DFT results

- triclinic AuCuNa2Br6 (#1): r²SCAN+rVV10 V/N 27.3 A^3/atom
- monoclinic NbBr5 (#12): r2SCAN meta-GGA computed direct gap Eg^dir 1.83 eV
- beta-pyrochlore Os2KO6: DFT (PBE) magnetic moment per atom 0.00 μB/atom
- tetragonal RuCs2I6 (#139): r²SCAN+rVV10 enthalpy of formation -0.89 eV per atom
- rhombohedral ThBaAt6 (#148): r2SCAN meta-GGA magnetic moment per atom 0.00 μB/atom
- orthorhombic ZrCaF6 (#67): r2SCAN meta-GGA enthalpy of formation -4.13 eV per atom
- tetragonal MnCs5Se4 (#82): DFT (PBE) maximum on-site magnetic moment 3.55 μ_B, saturation magnetic polarisation Js 0.11 T, absolute spin polarisation at the Fermi level 100 %, energy of the lowest non-ferromagnetic order relative to the ferromagnetic state 11 meV per magnetic atom
- tetragonal Tl3BF6 (#113): r2SCAN meta-GGA magnetic moment per atom 0.00 μB/atom
- tetragonal Mg2Lu5Li5O12 (#119): r²SCANh computed direct gap Eg^dir 5.52 eV, density ρ 7.04 g/cc, energy relative to the most stable decomposition products 33 meV/atom
- tetragonal AuSrGe3 (#107): r2SCAN meta-GGA V/N 21.7 A^3/atom
- tetragonal Au5KS4 (#87): HSEsol computed band gap 1.81 eV
- trigonal GdCmO3 (#156): r2SCAN meta-GGA enthalpy of formation -3.59 eV per atom
- Cu7Sb2S9 (C2): DFT (PBE) enthalpy of formation -0.23 eV per atom
- tetragonal Ni2La2O5 (#139): r2SCAN meta-GGA magnetic moment per atom 0.00 μB/atom
- monoclinic Co5Li2O8 (#12): r²SCAN+U density ρ 5.52 g/cc, energy relative to the most stable decomposition products 64 meV/atom
- cubic AgLiTe (#216): r²SCAN+rVV10 density ρ 5.70 g/cc, energy relative to the most stable decomposition products 25 meV/atom, E_coh per atom 3.04 eV per atom
- Heusler Pd2ZrAl (Fm-3m): the RPA on formation and cohesion (on PBEsol's orbitals) cohesive energy in the random-phase approximation 4.91 eV per atom
- tetragonal InNaTe2 (#119): HSEsol enthalpy of formation -0.62 eV per atom
- cubic CrPdKF6 (#216): r²SCAN+U enthalpy of formation -2.52 eV per atom
- RbNaMoO4 (Cc): r²SCANh magnetic moment per atom 0.00 μB/atom
- tetragonal TlGd2SrN (#123): r2SCAN meta-GGA V/N 24.8 A^3/atom
- trigonal Be2LiKAs2 (#164): r²SCAN+rVV10 magnetic moment per atom 0.00 μB/atom
- cubic Ni3O4 (#227), double counting: fixed, kelvin: 600: PBEsol+DMFT at 600 K with no U on the anions and a fixed double counting, paramagnetic DMFT spectral gap in the paramagnetic state 0.0 eV, DMFT mass enhancement 1.7, DMFT Sommerfeld coefficient Cel/T per formula unit 11.8 mJ/(mol K²), largest long-lived local moment of the paramagnet along a single axis from dynamical mean-field theory 0.4 μ_B, highest DMFT-calculated instantaneous local moment along the quantization axis 1.35 μ_B
- cubic VCu3Se4 (#215): r2SCAN meta-GGA density ρ 5.32 g/cc, energy relative to the most stable decomposition products -131 meV/atom, E_coh per atom 3.88 eV per atom
- orthorhombic AlNaS2 (#33): DFT (PBE) magnetic moment per atom 0.00 μB/atom
- cubic BiCs3 (#225): HSE06 hybrid DFT computed band gap 0.95 eV; vs experimental value: band gap 0.55 eV (β)
- monoclinic Fe2BaSe2S2 (#12): r²SCAN linear response magnon band width W_mag (linear-response method) 241 meV, Curie-Weiss temperature from linear response -2260 K, spin-wave velocity (linear response) 105.2 km/s, Néel temperature in the mean-field approximation (linear response) 1995 K
- orthorhombic Mn5CH3 (#63): DFT (PBEsol) maximum on-site magnetic moment 1.03 μ_B, saturation magnetic polarisation Js 0.00 T, absolute spin polarisation at the Fermi level 0.0 %, energy of the lowest non-ferromagnetic order relative to the ferromagnetic state -13 meV per magnetic atom
- cubic La7Sb3As6 (#225): r2SCAN meta-GGA enthalpy of formation -1.42 eV per atom
- orthorhombic Cr3O8 (#58): r²SCAN+U magnetic moment per atom 0.18 μB/atom
- orthorhombic Ni3Mn2MgAs3 (#44): r2SCAN meta-GGA V/N 15.0 A^3/atom
- LiCaVO4 (I212121): r2SCAN meta-GGA V/N 12.1 A^3/atom